First-principles data

With PBEsol, we obtain for Si: silicon with 1 O and 2 H added, and 1 Si removed, structure 646e57 an energy relative to the initial configuration of -0.12 eV.